| formula | space group | system | lab value | method | result |
|---|---|---|---|---|---|
| TaW2S5Se | - | sheet | - | PBE | mean nearest-neighbor separation 2.440 Å; thickness excluding van der Waals radii 3.312 Å; cell length a 3.274 Å; lattice parameter b 17.00 Å; mean distance between the tantalum site and the 6 closest atoms 2.504 Å |
| ordered Zr<sub>0.5</sub>Ti<sub>0.5</sub>O<sub>2</sub> | C2 | - | ZrTiO4 (Pbcn): formation enthalpy = -2024.1 kJ/mol (298 K) | PBE | E<sub>form</sub> -3.10 eV/atom |
| AlGaO<sub>3</sub> | R3c | at 5 GPa | - | rev-vdW-DF2 | cell volume per atom 9.1 Å^3/atom |
| ZrSnS2Se2 | P3m1 | - | - | LDA (VWN) | calculated energy gap 0.33 eV |
| Hf<sub>2</sub>InCsO<sub>6</sub> | P4/mmm | at 9 GPa | - | GW (G0W0 from PBE) | calculated energy gap 0.81 eV |
| PbAg2O2 | I41/amd | - | - | PBEsol | E<sub>form</sub> -0.38 eV/atom |
| BaFe2PbO6 | P4/mmm | -1.6% biaxial strain in the (001) plane | - | PBE | magnetic moment 0.71 μB/atom |
| Sb2SSeTe | R3m | +0.75% biaxial strain in the (0001) plane | - | MACE-MPA-0+D3(BJ) (machine-learned potential) | cell volume per atom 26.8 Å^3/atom |